Calculated properties

* tetragonal NaAuF4 (space group I4/mcm), under biaxial strain of +1% in the (110) plane: PBE0@PBE computed direct band gap 4.902 eV